a single Mo adatom on Ta(110) with Si in a quarter of its top layer | transition-state theory on RPBE with r²SCAN+rVV10's prefactor (remark: not checked against measurements; the added element's arrangement is assumed) | single-path hopping rate in the most favorable direction at 25 °C: 1.9e-14 s⁻¹ | single-path hopping rate in the most favorable direction at 100 °C: 4e-09 s⁻¹ | single-path hopping rate in the most favorable direction at 250 °C: 0.0047 s⁻¹ | single-path hopping rate in the most favorable direction at 400 °C: 11 s⁻¹
single Ir adatom on 2 ML pseudomorphic Rh/Ir(111) | transition-state theory on r²SCAN+rVV10 with PBEsol's prefactor (remark: not checked against measurements; the program warned about an electronic state; functionals disagree on its spin; the slab's magnetism may be an artefact; the added element's arrangement is assumed) | single-path hopping rate in the most favorable direction at 25 °C: 3.3e+07 s⁻¹ | single-path hopping rate in the most favorable direction at 100 °C: 3.2e+08 s⁻¹ | single-path hopping rate in the most favorable direction at 250 °C: 4.2e+09 s⁻¹ | single-path hopping rate in the most favorable direction at 400 °C: 1.8e+10 s⁻¹
a single Co adatom on bare α-quartz SiO2(0001), closed by siloxane bridges | transition-state theory on PBEsol with r²SCAN+rVV10's prefactor (remark: the same calculation in r2SCAN+rVV10 missed its lab check on barriers; only a scale, as the barrier is under 3 kT) | single-path hopping rate in the most favorable direction at 100 °C: 1.7e+11 s⁻¹ | single-path hopping rate in the most favorable direction at 250 °C: 3.9e+11 s⁻¹ | single-path hopping rate in the most favorable direction at 400 °C: 6.2e+11 s⁻¹
single Mo adatom on a (1×1) Mo monolayer on W(110) | transition-state theory on RPBE with r²SCAN+rVV10's prefactor (remark: not checked against measurements; the added element's arrangement is assumed) | single-path hopping rate in the most favorable direction at 25 °C: 140 s⁻¹ | single-path hopping rate in the most favorable direction at 100 °C: 15000 s⁻¹ | single-path hopping rate in the most favorable direction at 250 °C: 3.2e+06 s⁻¹ | single-path hopping rate in the most favorable direction at 400 °C: 6.2e+07 s⁻¹